Computed values

polar o-phase (Pca21) HfO2 (111) film with 3 layers of metal ions and vacuum on both sides, polar axis [001], no adsorbates
functional: PBEsol on r2SCAN+rVV10 geometries
remark: not checked against measurements
bulk energy of the parent phase with respect to monoclinic P21/c bulk: 60.0 meV per cation
vacuum level of the positively polarized surface relative to the negatively polarized surface: -1.08 eV

SiH(SiH3)2-H + NH3 (Si-H cleavage in water, Si cluster model), 1 M etchant, +3 explicit H2O, direct reaction, no adduct formed
functional: ωB97M-V/C-PCM//B3LYP-D4
remark: this method missed its lab check; the change with temperature is unreliable; rough, as its top isn't a saddle
log10(k_Eyring/s⁻¹) per bond at 80 °C with 1 mol/L etchant: -13.5

Al adatom on a free-standing 1T-SnS2 monolayer with a nearest-neighbour S divacancy across the layer, one vacancy in the top and one in the bottom face
functional: RPBE on r2SCAN+rVV10 geometries
remark: not checked against measurements; a trap on the path costs more to leave
cross-layer diffusion barrier starting at the landing site: 1.48 eV

aqueous cleavage of the B-O bond of B(OH)2-OSi(OH)3 (a cluster model of borosilicate glass) by acetic acid, with 3 extra explicit water molecules and 1 M etchant, via an associative route
functional: r2SCAN-D4/SMD//B3LYP-D4
remark: this method missed its lab check
Gibbs free energy of the reactant complex relative to the separated reactants at 25 °C: 10.1 kJ/mol
Gibbs free energy difference ΔG at 25 °C of transition state 1 (B-O formation accompanied by H transfer) with respect to the sum of the isolated reactants: 38.7 kJ/mol
ΔG of the first intermediate (adduct) vs. separated reactants at 25 °C: 37.5 kJ/mol
ΔG of the second intermediate vs. separated reactants (adduct, 25 °C): 46.9 kJ/mol
ΔG(TS3, B–O cleavage) vs. separated reactants at 25 °C: 57.7 kJ/mol
Gibbs free energy change from the separated reactants to the product complex at 25 °C: 40.2 kJ/mol

monoclinic HfO2(010) between TiN(001) electrodes, Hf atom (bonded to 6 O at 2.02 to 2.22 Å and 1 N at 2.59 Å; bonded to the added O; 2.6 Å into the monoclinic HfO2(010) from the electrode's outer plane) at interstitial O (2.1 Å into the monoclinic HfO2(010) from the electrode's outer plane) in a stack
functional: LAK ΔSCF on r2SCAN geometries
remark: atoms' shifts narrowly missed their lab check; one small model of the interface; the stack has a lower, rebuilt form; includes a wider rearrangement of the stack; atoms move off their sites; without the defect, a final state screened by an electron from the metal, up to 1 eV under the poorly screened one; a final state screened by an electron from the metal, up to 1 eV under the poorly screened one; the frozen core made Hf's shifts 21% too large in test molecules
Hf 4f core-level shift relative to the same atom in the defect-free structure: 0.12 eV

pair of neutral In and Hf atoms in vacuum, most stable electronic state found
functional: scalar-relativistic r2SCAN
highest occupied one-electron energy level at an internuclear separation of 1.5 Å: -4.07 eV
highest occupied one-electron energy level at an internuclear separation of 1.6 Å: -3.99 eV
highest occupied one-electron energy level at an internuclear separation of 1.8 Å: -4.19 eV
highest occupied one-electron energy level at an internuclear separation of 2 Å: -4.30 eV
highest occupied one-electron energy level at an internuclear separation of 2.2 Å: -4.09 eV
highest occupied one-electron energy level at an internuclear separation of 2.4 Å: -3.91 eV

amorphous In-Ga-Zn-O (In:Ga:Zn = 3:1:2), O atom (neighbours Zn at 1.97 Å (which has 4 O), In at 2.10 Å (6 O), In at 2.25 Å (6 O), In at 2.60 Å (6 O)), pristine, quenched model 3, 1 eV broadening, energies calibrated against the measured ZnO peak
functional: LAK with a full core hole on r2SCAN geometries
remark: such values missed their lab check; a learned potential made the glass
leading-edge position of the O K-edge XAS at σ_abs = 0.25 Mb: 531.11 eV
O K-edge absorption centroid position in the 528–548 eV window: 538.14 eV
O K-edge NEXAFS peak position (1st of 2): 533.1 eV
hν at the 2nd of 2 O K-edge absorption maxima: 537.5 eV

Ti(N(CH3)2)2 adsorbed on Si-terminated TiSi(210) (axes b < c < a)
functional: rev-vdW-DF2
remark: this method missed its lab check
energy of formation from Ti(s), CH4(g), NH3(g) and H2(g): 1.30 eV

surface reaction CN* → C* + N* over the Al-terminated (110) plane of Al3Ta
functional: r2SCAN+rVV10//rev-vdW-DF2
remark: not checked against measurements
reaction energy relative to isolated adsorbed species, without coadsorbate interactions: 0.42 eV

freestanding corundum-type Al2O3 (α phase, R-3c) nanosheet with (11-20) faces and a thickness of 6 cation layers, indexed in a 4.8 × 4.8 × 13.0 Å basis, double-sided HCl adsorption, 2 per side per 36 Å² cell
functional: r2SCAN+rVV10
remark: the same calculation in HSE06 missed its lab check; sensitive to the arrangement of H; the k-mesh can miss a band edge
bulk-referenced ionization potential (average of the two surfaces): 8.88 eV

zinc blende AlAs (F-43m), Si_{i} center, charge state +2
functional: DFT-PBEsol
nearest-neighbor Si–Al distance (4 Al atoms): 2.65 Å
Si–Al bond-stretching force constant (4 nearest Al neighbours): 3.5 eV/Å²
nearest-neighbor Si–As distance (6 As atoms): 2.83 Å
Si–As bond-stretching force constant (6 nearest As neighbours): 0.7 eV/Å²

amorphous SiO2 with 4.1 OH per 100 Å² of surface, reaction O-H* + Ru(EtCp)2 → O-Ru(EtCp)* + EtCpH (Ru(EtCp)2 = bis(ethylcyclopentadienyl)ruthenium) at a full inhibitor layer of butanoic acid (bound by nPrCOOH + OH* → C4H7O2* + H2O; 3.4 per nm²), less one molecule per cell,, 1.45 nm² supercell
functional: r2SCAN+rVV10
remark: not checked against measurements; one patch of a glass that a learned potential made; the separated products may be too high; the slab has a lower form
reaction energy to the fully separated products, referenced to the separated reactants: 1.66 eV